{"compound": "Ta2AlC MAX phase", "space_group": "P63/mmc", "method": "HSE06 hybrid DFT", "theoretical energy gap [eV]": 0.00, "experiment": "band gap 0 eV (211 MAX phase, a metal, no gap)"}
{"compound": "WRu2", "space_group": "I41/amd", "method": "HSE06 hybrid DFT", "theoretical energy gap [eV]": 0.00}
{"compound": "Na9TaV2Te12", "space_group": "P3m1", "method": "B1WC", "theoretical energy gap [eV]": 1.13}
{"compound": "HgPF6Br", "space_group": "P1", "system": "nanosheet, 1 monolayer", "method": "DFT-LDA", "theoretical energy gap [eV]": 2.46}
{"compound": "Nb2W6Mo3 (110)", "space_group": "C2/m", "system": "film 8.8 angstroms in thickness", "method": "r2SCAN meta-GGA", "theoretical energy gap [eV]": 0.00}
{"compound": "La4Ag3Sn", "space_group": "I4/mmm", "method": "HSE06 hybrid DFT", "theoretical energy gap [eV]": 0.00}
{"compound": "RhCo2 (101)", "space_group": "P4/nmm", "system": "film 10.0 angstroms in thickness", "method": "DFT-LDA", "theoretical energy gap [eV]": 0.00}
{"compound": "RbNa2SbO4 (100)", "space_group": "I-42m", "system": "film 14.9 angstroms in thickness", "method": "HSE12s", "theoretical energy gap [eV]": 4.40}
{"compound": "MnCo2PdNi4", "space_group": "Pmmm", "method": "r2SCAN meta-GGA", "theoretical energy gap [eV]": 0.00}
{"compound": "Zr6RuSe2", "space_group": "P-62m", "method": "DFT (PBEsol)", "theoretical energy gap [eV]": 0.00}
{"compound": "Sr2MgZn (11-20)", "space_group": "R3m", "system": "film 9.5 angstroms in thickness", "method": "r²SCAN+SOC", "theoretical energy gap [eV]": 0.00}
{"compound": "Hf4InGaN2 (11-20)", "space_group": "P-6m2", "system": "film 4.8 angstroms in thickness", "method": "HSE06 hybrid DFT", "theoretical energy gap [eV]": 0.00}
{"compound": "MnGeS4", "space_group": "C2/m", "system": "nanosheet, 2-layer stack", "method": "r²SCAN+rVV10", "theoretical energy gap [eV]": 0.00}
{"compound": "HoOH (110)", "space_group": "F-43m", "system": "film 9.2 angstroms in thickness", "method": "DFT (PBEsol)", "theoretical energy gap [eV]": 0.41}
{"compound": "Pd3Cu (10-10)", "space_group": "P63/mmc", "system": "film 9.3 angstroms in thickness", "method": "r2SCAN meta-GGA", "theoretical energy gap [eV]": 0.00}
{"compound": "La3SeO3", "space_group": "R-3", "method": "GW (G₀W₀@HSE06)", "theoretical energy gap [eV]": 1.28}
{"compound": "Mg2Zn3SSe4", "space_group": "R3m", "method": "HISS", "theoretical energy gap [eV]": 3.14}
{"compound": "Hf5Zn", "space_group": "Cmmm", "method": "DFT (PBEsol)", "theoretical energy gap [eV]": 0.00}
{"compound": "Rb2TaF2Br4", "space_group": "C2/m", "system": "(110) surface, 11.9 Å film", "method": "vdW-DF2", "theoretical energy gap [eV]": 0.00}
{"compound": "CrAl4 (110)", "space_group": "I4/m", "system": "film 9.1 angstroms in thickness", "method": "r²SCAN+SOC", "theoretical energy gap [eV]": 0.00}
{"compound": "CoPd4Al5 (110)", "space_group": "P4/mmm", "system": "film 4.2 angstroms in thickness", "method": "HSE06 hybrid DFT", "theoretical energy gap [eV]": 0.00}
{"compound": "Ti2Si", "space_group": "P63/mmc", "method": "r2SCAN meta-GGA", "theoretical energy gap [eV]": 0.00}
{"compound": "MgCu2SnSe4", "space_group": "Pmn21", "method": "DFT (PBEsol)", "theoretical energy gap [eV]": 0.00}
{"compound": "In2Sb4O8BrCl", "space_group": "I4/mmm", "method": "r2SCAN meta-GGA", "theoretical energy gap [eV]": 1.26}
{"compound": "Ti2Rh3 (001)", "space_group": "I4/mmm", "system": "film 14.9 angstroms in thickness", "method": "HSE06 hybrid DFT", "theoretical energy gap [eV]": 0.00}
{"compound": "Y3Au3Ag3In2Ga", "space_group": "Imm2", "method": "HSE06 hybrid DFT", "theoretical energy gap [eV]": 0.00}
{"compound": "Co2PdNi3 (010)", "space_group": "C2/m", "system": "film 11.4 angstroms in thickness", "method": "HSE06 hybrid DFT", "theoretical energy gap [eV]": 0.00}
{"compound": "TaAlSi", "system": "slab model of the (0001) surface, ≈11 Å thick, Al → Ge substitution at the outermost Al sites", "method": "HSE06 hybrid DFT", "theoretical energy gap [eV]": 0.00}
{"compound": "MnCo3Ga4", "space_group": "P4/mmm", "method": "PBEsol+SOC", "theoretical energy gap [eV]": 0.00}
{"compound": "FePd2Au (110)", "space_group": "P4/mmm", "system": "film 7.8 angstroms in thickness", "method": "HSE06 hybrid DFT", "theoretical energy gap [eV]": 0.00}
{"compound": "PtAl3", "space_group": "Pnma", "method": "AM05", "theoretical energy gap [eV]": 0.00}
{"compound": "NbSn3S8", "space_group": "C2/m", "system": "nanosheet, 2-layer stack", "method": "r2SCAN meta-GGA", "theoretical energy gap [eV]": 0.00}